First-principles data

- unrelaxed (coherent) Si$_{0.5}$Ge$_{0.5}$(001)-(2×1) layer with the in-plane lattice of Si, −2.0% strain, H-terminated surface, reaction H* + H* → H2(g) (recombinative desorption) at the two atoms of one dimer (Ge-H and Ge-H), lateral cell area of 2.36 nm²: HSE06-D3(BJ)//r2SCAN+rVV10 with a ωB97M-V cluster correction (remark: not checked against measurements; one random arrangement of the alloy; other bonds change too; the surface rearranged as it relaxed) reaction energy to the separated products 1.52 eV, reaction energy, final state = products on the surface before desorption 1.43 eV, E$_{des}$ of the gaseous product 0.09 eV
- β-phase Si$_{3}$N$_{4}$(0001) covered by 6.0 OH and 6.0 NH per nm², reaction N-H* + butanal → N-(butanal·H)*, slab cell with a surface area of 1.50 nm²: ωB97M-V//r2SCAN+rVV10 (remark: not checked against measurements; the slab has a lower form) reaction energy to the adsorbed products relative to the separated reactants (annealed surface) 0.74 eV
- SiClF$_{3}$(ads) → SiF$_{3}$(ads) + Cl(ads) on Ni-terminated δ-Ni$_{2}$Si(100) (axes b < a < c): optB88-vdW//rev-vdW-DF2 (remark: not checked against measurements) reaction energy for separately adsorbed reactants and products -0.87 eV
- bare Pt(111), reaction RuCp2 → Ru(C5H5)* + C5H5* (RuCp2 = bis(cyclopentadienyl)ruthenium), 1.07 nm² cell: RPBE//r2SCAN+rVV10 (remark: not checked against measurements; its electronic state is in doubt) reaction energy to the adsorbed products relative to the separated reactants (annealed surface) 0.09 eV
- clean InAs(110), reaction Sn (adatom) + In (top layer) → Sn (top layer) + In (adatom) (an adatom's exchange into the top layer), 1.57 nm² cell: HSE06-D3(BJ)//r2SCAN+rVV10 (remark: not checked against measurements) Δ$_{r}$E -0.50 eV
- surface reaction CH$_{3}$NCH$_{2}$* → CH$_{2}$NCH$_{2}$* + H* on the Si-terminated PtSi(011) surface (axes b < a < c): RPBE//rev-vdW-DF2 (remark: not checked against measurements) reaction energy for separately adsorbed reactants and products 0.39 eV
- glassy phosphosilicate network of composition Si$_{32}$P$_{4}$O$_{74}$ with 0.125 P atoms per Si, reaction P=O + HF → P(F)-OH of one molecule with one P=O bond, at one 1.46 Å bond picked as typical, with the attacked P bonded to 4 O, and the double bond's O to 1 P: r2SCAN+rVV10 (remark: this method missed its lab check on reaction energies; the glass is a bond-switching model) net reaction energy E$_{rxn}$ (reference: molecule in vacuum and empty glass matrix, negative values favorable) -0.12 eV
- reaction NbHCp2* → NbCp2* + H* on Si-terminated NbSi2(10-12): optB88-vdW//rev-vdW-DF2 (remark: this method puts whole depositions too far uphill) reaction energy for separately adsorbed reactants and products 0.14 eV
- amorphous GeSe2, reaction Se-Se + HF → Se-F + H-Se of one molecule with one Se-Se bond, at one 2.36 Å bond picked as typical, with the attacked Se bonded to 1 Se and 1 Ge, and the leaving Se to 1 Ge and 1 Se at an angle of 98° to the bond: PBE0-D3(BJ) on r2SCAN+rVV10 geometries (remark: the same calculation in r2SCAN+rVV10 missed its lab check on reaction energies; a learned potential made the glass; the attacked bond doesn't fully break) net reaction energy E$_{rxn}$ (reference: molecule in vacuum and empty glass matrix, negative values favorable) 1.31 eV
- As$_{2}$Se$_{3}$ with an amorphous structure, reaction As-As + H2O → As-OH + H-As of one molecule with one As-As bond, at one 2.57 Å bond picked for a low transition state and for a low product, with the attacked As bonded to 2 Se and 1 As, and the leaving As to 2 Se and 1 As at angles of 97° and 98° to the bond: rev-vdW-DF2 on r2SCAN+rVV10 geometries (remark: the same calculation in r2SCAN+rVV10 missed its lab check on reaction energies; a learned potential made the glass) net reaction energy E$_{rxn}$ (reference: molecule in vacuum and empty glass matrix, negative values favorable) 0.38 eV
- the reaction COH* → CO* + H* on Al-terminated RuAl(100): RPBE//rev-vdW-DF2 (remark: not checked against measurements) reaction energy for separately adsorbed reactants and products -1.25 eV
- Cu$_{2}$O(100) with 5.6 bridging OH/nm² (model of native copper oxide), reaction [C5H7O2]* + HfCl4 → Cl* + [C5H7O2]HfCl3* at a full inhibitor layer of acetylacetone (enol) (bound by Hacac + OH* → C5H7O2* + H2O; 2.8 per nm²), slab cell with a surface area of 1.43 nm²: optB88-vdW//r2SCAN+rVV10 (remark: not checked against measurements; a product has no bond to the surface, and might desorb; other bonds change too) reaction energy from the separated reactants to the adsorbed products -1.13 eV
- CH$_{3}$CH(CH$_{3}$)NCH* + O* -> CH$_{3}$CH(CH$_{3}$)NC* + OH* on Ni (111): r2SCAN+rVV10//rev-vdW-DF2 (remark: not checked against measurements) reaction energy for separately adsorbed reactants and products 0.02 eV
- InAs(111)B-2×2 free of foreign adsorbates, reaction H2S(g) → SH* + H* (dissociative adsorption) at two atoms of one trimer (bare As and bare As), lateral cell area of 1.92 nm²: rev-vdW-DF2//r2SCAN+rVV10 (remark: not checked against measurements; other bonds change too) energy of the product relative to the separated reactants 1.06 eV
- the reaction Co(Cp)* → Co* + (Cp)* on Co/Si-terminated CoSi2(110): rev-vdW-DF2 (remark: this method puts whole depositions too far uphill) reaction energy for separately adsorbed reactants and products -0.43 eV
- (100)-oriented NiO with a clean surface, etch step *OH + *OH → *O + H2O(g) (H2O forming from OH and a neighbouring OH; once the site has reacted with 2 HCl), A = 1.38 nm² per surface cell: HSE06-D3(BJ)//r2SCAN+rVV10 (remark: not checked against measurements; no Hubbard U; the initial surface may have a lower form) reaction energy to the separated products 1.20 eV, ΔE$_{r}$ for forming the adsorbed products, before they desorb 1.30 eV